Computed values

## GeBrI, isolated sheet
HSE06@PBE results
remark: doubtful
IP: 6.7 eV

## Sn2S3Se, sheet
PBEsol results
remark: doubtful
IP: 6.2 eV

## SnYSbS<sub>4</sub>, isolated sheet, on the lattice of ScSnSbS4
r2SCAN results
remark: doubtful
IP: 5.4 eV

## GeO, isolated sheet
MS2 results
IP: 5.9 eV

## MoS<sub>2</sub>, isolated sheet, +1.6% biaxial strain in its plane
r2SCAN results
IP: 6.0 eV

## ordered WS<sub>1.5</sub>Se<sub>0.5</sub>, isolated sheet
HSEsol results
remark: doubtful
IP: 5.8 eV

## ordered W<sub>0.5</sub>Mo<sub>0.5</sub>Se<sub>2</sub>, isolated sheet, -0.8% biaxial strain in its plane
r2SCAN results
IP: 5.4 eV

## TlI, isolated sheet, +6% biaxial strain in its plane
LAK results
IP: 5.8 eV